Simulation summary

With RPBE, we obtain for C at the Σ11 (332) symmetric tilt grain boundary about [1-10] in bcc Mo (1 solute atom per 0.93 nm²) (remark: only its sign in r2SCAN was checked against measurements) a free-surface minus interface segregation energy per solute atom (Rice-Wang, negative = embrittling), with the solute at its as-cleaved surface site of 0.74 eV.
Calculations on O at the (10-12)[1-210] symmetric tilt grain boundary in hcp Ru (one solute atom per 0.69 nm²) with r2SCAN meta-GGA (remark: only its sign was checked against measurements) yield a free-surface minus interface segregation energy per solute atom (Rice-Wang, negative = embrittling), with the solute at its as-cleaved surface site of -3.23 eV and a ΔW<sub>sep</sub> per unit area, no solute redistribution after cleavage of -0.76 J/m^2.
With r2SCAN meta-GGA, we obtain for fcc Cu Σ3(111)[1-10] symmetrical tilt grain boundary with H solute (1 solute atom per 0.66 nm²) (remark: only its sign was checked against measurements) a Rice-Wang change in work of separation per solute atom, solute at its most stable site on either fracture surface (negative if embrittling) of -0.76 eV and a change in work of separation per unit area (solute at its most stable site on either fracture surface) of -0.18 J/m^2.
Calculations on tungsten at the coincidence interface joining Ru(0001) to β-Si<sub>3</sub>N<sub>4</sub>(0001) (1 solute per 1.58 nm², 25:3 surface unit cell match, twist angle 30°, Si<sub>3</sub>N<sub>4</sub> strain 2.6% and 2.6%) with RPBE (remark: the same calculation in r2SCAN missed its lab check; an idealized interface, with no sites tried inside the Si3N4) yield a Δ(2γ_int) per solute atom in the Rice-Wang model, solute on the Ru fracture surface (negative = embrittling) of 0.06 eV.
With RPBE+D4, we obtain for Si substituting for Al at the coincidence interface of NiAl(110) with two sheets of graphene (1.04 nm² per solute atom, 9:20 coincidence of surface unit cells, 30° in-plane rotation, strain in graphene of 0.8% and -1.2%) (remark: the same calculation in r2SCAN missed its lab check; an idealized interface, with no sites tried inside the graphene) a Δ(2γ_int) per solute atom in the Rice-Wang model, solute on the NiAl fracture surface (negative = embrittling) of 0.00 eV.
With r2SCAN meta-GGA, we obtain for C1 (CaF2-type) CoSi<sub>2</sub> with Cu substituted on Co sites at the Σ11 (113)[1-10] symmetric tilt grain boundary (1 solute atom per 0.94 nm²) (remark: not checked against measurements; the host has moments that may be an artifact; the fracture surfaces are metastable) a Rice-Wang change in work of separation per solute atom, solute at its most stable site on either fracture surface (negative if embrittling) of -0.99 eV, a change in work of separation per unit area (solute at its most stable site on either fracture surface) of -0.17 J/m^2 and a ΔE<sub>seg</sub>,surf vs substitutional site in bulk CoSi<sub>2</sub>, most stable site on either fracture surface, negative if bound of -1.01 eV.
With GGA-PBEsol, we obtain for sulfur at the coincidence-lattice interface of iridium (111) with the tantalum-terminated (0001) face of WC-type TaN (1 solute per 1.02 nm², 16:13 surface unit cell match, twist angle 13.9°, TaN strain 2.7% and 2.7%) (remark: the same calculation in r2SCAN missed its lab check; an idealized interface, with no sites tried inside the TaN; the conductor would break within itself first) a Δ(2γ_int) per solute atom in the Rice-Wang model, solute on the TaN fracture surface (negative = embrittling) of -5.30 eV.
With r2SCAN meta-GGA, we obtain for Mn substituting for Sc at the Σ5 (310)[001] symmetric tilt grain boundary in L1_2-Al<sub>3</sub>Sc (1 solute atom per 1.06 nm²) (remark: not checked against measurements) a free-surface minus interface segregation energy per solute atom (Rice-Wang, negative = embrittling), with the solute at its as-cleaved surface site of 0.18 eV, a ΔW<sub>sep</sub> per unit area, no solute redistribution after cleavage of 0.03 J/m^2 and a surface segregation energy from a substitutional site in bulk Al<sub>3</sub>Sc, solute left at its as-cleaved site (negative if bound) of -0.21 eV.
Calculations on Ti-site W at the (113) twin boundary in the C54 phase of TiSi<sub>2</sub> (one impurity atom per 0.72 nm², a being the shortest cell edge and c the longest) with RPBE (remark: not checked against measurements; the fracture surfaces are metastable) yield a Rice-Wang change in work of separation per solute atom, solute at its most stable site on either fracture surface (negative if embrittling) of -0.10 eV.
With r2SCAN meta-GGA, we obtain for Mn substituting for Al at the Σ3 (111)[1-10] symmetric tilt grain boundary in CsCl-type RhAl (one solute atom per 0.61 nm²) (remark: not checked against measurements; the fracture surfaces are metastable) a Rice-Wang change in work of separation per solute atom, solute at its most stable site on either fracture surface (negative if embrittling) of -0.09 eV, a change in work of separation per unit area (solute at its most stable site on either fracture surface) of -0.02 J/m^2 and a ΔE<sub>seg</sub>,surf vs substitutional site in bulk RhAl, most stable site on either fracture surface, negative if bound of -0.06 eV.
With RPBE, we obtain for Zn at the coincidence interface of Cu(111) with Ta-terminated WC-type TaN(0001) (one solute atom per 0.66 nm², matched at 4:3 surface cells, rotated by 30°, TaN strained by -0.6% and -0.6%) (remark: the same calculation in r2SCAN missed its lab check; an idealized interface, with no sites tried inside the TaN; the conductor would break within itself first) a Δ(2γ_int) per solute atom in the Rice-Wang model, solute on the Cu fracture surface (negative = embrittling) of -0.16 eV.
Calculations on interstitial N at the coincidence interface of Pnma NiSi(010) with two sheets of graphene (1.13 nm² per solute atom, 4:21 coincidence of surface unit cells, 12.6° in-plane rotation, strain in graphene of 2.4% and 1%) with rev-vdW-DF2 (remark: the same calculation in r2SCAN missed its lab check; an idealized interface, with no sites tried inside the graphene) yield a Δ(2γ_int) per solute atom in the Rice-Wang model, solute on the NiSi fracture surface (negative = embrittling) of 0.03 eV.
Calculations on the NiAl(110)/Ru(0001) coincidence interface containing interstitial boron (interfacial solute density of one atom per 0.93 nm², 8:15 surface cells in coincidence at 30°, ruthenium layer strained by -0.2% and -2.2%) with GGA-PBEsol (remark: the same calculation in r2SCAN missed its lab check; an idealized interface, with no sites tried inside the Ru; the conductor would break within itself first) yield a Δ(2γ_int) per solute atom in the Rice-Wang model, solute on the NiAl fracture surface (negative = embrittling) of 0.93 eV.
With GGA-PBEsol, we obtain for O impurity at the Σ5 (310)[001] symmetric tilt grain boundary in face-centered cubic Al (1 solute atom per 1.01 nm²) (remark: only its sign in r2SCAN was checked against measurements) a free-surface minus interface segregation energy per solute atom (Rice-Wang, negative = embrittling), with the solute at its as-cleaved surface site of 0.00 eV.
Calculations on C substituting for Si at the B20 CoSi(001)/Ti-terminated TiN(111) coincidence interface (1 solute per 1.15 nm², 6:15 surface unit cell match, twist angle 0°, TiN strain 1.5% and -2.4%) with GGA-PBEsol (remark: the same calculation in r2SCAN missed its lab check; an idealized interface, with no sites tried inside the TiN; the interface was relaxed in a higher electronic state; the conductor would break within itself first) yield a Δ(2γ_int) per solute atom in the Rice-Wang model, solute on the CoSi fracture surface (negative = embrittling) of 0.86 eV.
Calculations on Ni-substituting Cl at the [001] symmetric tilt Σ5 (210) grain boundary in CsCl-type NiAl (1 solute atom per 0.73 nm²) with RPBE (remark: not checked against measurements; a lower, rearranged form isn't counted) yield a free-surface minus interface segregation energy per solute atom (Rice-Wang, negative = embrittling), with the solute at its as-cleaved surface site of -3.74 eV.
With GGA-PBEsol, we obtain for Si at the Ir(111)/TiN(111) coincidence interface with N-terminated TiN (1 solute per 1.02 nm², 16:13 surface unit cell match, twist angle 13.9°, TiN strain 0.8% and 0.8%) (remark: the same calculation in r2SCAN missed its lab check; an idealized interface, with no sites tried inside the TiN) a Δ(2γ_int) per solute atom in the Rice-Wang model, solute on the Ir fracture surface (negative = embrittling) of -0.08 eV.
Calculations on Ti impurity at the Σ5 (210)[001] symmetric tilt grain boundary in face-centered cubic Rh (1 solute atom per 0.81 nm²) with r2SCAN meta-GGA (remark: only its sign was checked against measurements; the host has moments that may be an artifact) yield a Rice-Wang change in work of separation per solute atom, solute at its most stable site on either fracture surface (negative if embrittling) of -0.22 eV and a change in work of separation per unit area (solute at its most stable site on either fracture surface) of -0.04 J/m^2.
Calculations on W substituting for Ru at the Σ5 (310)[001] symmetric tilt grain boundary in CsCl-type RuAl (one solute atom per 0.84 nm²) with r2SCAN meta-GGA (remark: not checked against measurements) yield a Rice-Wang change in work of separation per solute atom, solute at its most stable site on either fracture surface (negative if embrittling) of -0.15 eV, a change in work of separation per unit area (solute at its most stable site on either fracture surface) of -0.03 J/m^2 and a ΔE<sub>seg</sub>,surf vs substitutional site in bulk RuAl, most stable site on either fracture surface, negative if bound of -1.32 eV.
With GGA-PBEsol, we obtain for S segregant at the Al-terminated Rh(111)/α-Al<sub>2</sub>O<sub>3</sub>(0001) coincidence interface (1 solute per 0.75 nm², 3:1 surface unit cell match, twist angle 30°, Al<sub>2</sub>O<sub>3</sub> strain -2.2% and -2.2%) (remark: the same calculation in r2SCAN missed its lab check; an idealized interface, with no sites tried inside the Al2O3; the cell's two interfaces act on each other across the thin layer) a Δ(2γ_int) per solute atom in the Rice-Wang model, solute on the Rh fracture surface (negative = embrittling) of -2.18 eV.
With RPBE+D4, we obtain for interstitial N at the coincidence interface of Si-terminated CoSi2(111) with two sheets of graphene (1.10 nm² per solute atom, 3:7 coincidence of surface unit cells, 10.9° in-plane rotation, strain in graphene of 0.1% and 0.1%) (remark: the same calculation in r2SCAN missed its lab check; an idealized interface, with no sites tried inside the graphene) a change in work of separation per solute atom (Rice-Wang model, solute left on the graphene surface, negative for embrittlement) of 3.98 eV.
With RPBE+D4, we obtain for S at the Ir(111)/bilayer graphene coincidence interface (0.83 nm² per solute atom, 13:16 coincidence of surface unit cells, 13.9° in-plane rotation, strain in graphene of -0.5% and -0.5%) (remark: the same calculation in r2SCAN missed its lab check; an idealized interface, with no sites tried inside the graphene) a change in work of separation per solute atom (Rice-Wang model, solute left on the graphene surface, negative for embrittlement) of 3.65 eV.
Calculations on Te at the Σ9 (221)[1-10] symmetric tilt grain boundary in fcc Ag (one solute atom per 0.76 nm²) with RPBE (remark: only its sign in r2SCAN was checked against measurements) yield a free-surface minus interface segregation energy per solute atom (Rice-Wang, negative = embrittling), with the solute at its as-cleaved surface site of -0.92 eV.
With r2SCAN meta-GGA, we obtain for manganese at the coincidence-lattice interface of molybdenum (110) with the (0001) face of β-phase Si<sub>3</sub>N<sub>4</sub> (1 solute per 1.05 nm², 15:2 surface unit cell match, twist angle 19.5°, Si<sub>3</sub>N<sub>4</sub> strain 3.6% and 1.5%) (remark: this method missed its lab check; an idealized interface, with no sites tried inside the Si3N4; the fracture surfaces are metastable) a Δ(2γ_int) per solute atom in the Rice-Wang model, solute on the Mo fracture surface (negative = embrittling) of 0.05 eV and a Δ(2γ_int), solute on the Mo fracture surface of 0.01 J/m^2.
With GGA-PBEsol, we obtain for P segregated at the Σ9 (114)[1-10] symmetric tilt grain boundary in bcc W (1 solute atom per 0.85 nm²) (remark: only its sign in r2SCAN was checked against measurements) a Rice-Wang change in work of separation per solute atom, solute at its most stable site on either fracture surface (negative if embrittling) of -1.23 eV.
Calculations on N at the Rh(111)/α-quartz SiO<sub>2</sub>(0001) coincidence interface with O-terminated SiO<sub>2</sub> (1 solute per 0.81 nm², 13:4 surface unit cell match, twist angle 13.9°, SiO<sub>2</sub> strain -1.5% and -1.5%) with RPBE (remark: the same calculation in r2SCAN missed its lab check; an idealized interface, with no sites tried inside the SiO2; the fracture surfaces are metastable; the bare oxygen-rich face may have a lower form) yield a Δ(2γ_int) per solute atom in the Rice-Wang model, solute on the Rh fracture surface (negative = embrittling) of -1.25 eV.
With RPBE, we obtain for W substituting for Al at the Σ3 (112)[1-10] symmetric tilt grain boundary in CsCl-type IrAl (one solute atom per 0.88 nm²) (remark: not checked against measurements) a free-surface minus interface segregation energy per solute atom (Rice-Wang, negative = embrittling), with the solute at its as-cleaved surface site of 0.29 eV.
Calculations on interstitial O at the Σ3 (111)[1-10] symmetric tilt grain boundary in fluorite NiSi2 (one solute atom per 0.88 nm²) with GGA-PBEsol (remark: not checked against measurements) yield a Rice-Wang change in work of separation per solute atom, solute at its most stable site on either fracture surface (negative if embrittling) of 0.20 eV.
With r2SCAN meta-GGA, we obtain for O at the coincidence interface of Mo(110) with O-terminated α-quartz SiO2(0001) (1 solute per 1.19 nm², 17:6 surface unit cell match, twist angle 4.7°, SiO<sub>2</sub> strain -0.9% and -4.3%) (remark: this method missed its lab check; an idealized interface, with no sites tried inside the SiO2; the partner has distorted; the conductor would break within itself first; the fracture surfaces are metastable; the bare oxygen-rich face may have a lower form) a Δ(2γ_int) per solute atom in the Rice-Wang model, solute on the Mo fracture surface (negative = embrittling) of -1.29 eV and a Δ(2γ_int), solute on the Mo fracture surface of -0.17 J/m^2.
Calculations on P substituting for Ni at the coincidence interface of NiAl(110) with Ta-terminated WC-type TaN(0001) (one solute atom per 1.51 nm², matched at 13:20 surface cells, rotated by 16.1°, TaN strained by 1.5% and -0.6%) with r2SCAN meta-GGA (remark: this method missed its lab check; an idealized interface, with no sites tried inside the TaN; the host has moments that may be an artifact; the conductor would break within itself first) yield a Δ(2γ_int) per solute atom in the Rice-Wang model, solute on the NiAl fracture surface (negative = embrittling) of 0.08 eV and an areal change in work of separation caused by the solute (negative if embrittling), solute on the NiAl fracture surface of 0.01 J/m^2.
With r2SCAN meta-GGA, we obtain for N at the coincidence interface of Mo(110) with N-terminated WC-type TaN(0001) (1 solute per 1.05 nm², 15:14 surface unit cell match, twist angle 0.4°, TaN strain 1.4% and -0.7%) (remark: this method missed its lab check; an idealized interface, with no sites tried inside the TaN; the fracture surfaces are metastable) a Δ(2γ_int) per solute atom in the Rice-Wang model, solute on the Mo fracture surface (negative = embrittling) of -0.48 eV and a Δ(2γ_int), solute on the Mo fracture surface of -0.07 J/m^2.
Calculations on Ni-site S at the (110) twin boundary in NiSi (MnP structure type) (1 solute atom per 0.68 nm²) with GGA-PBEsol (remark: not checked against measurements; the fracture surfaces are metastable) yield a Rice-Wang change in work of separation per solute atom, solute at its most stable site on either fracture surface (negative if embrittling) of -4.07 eV.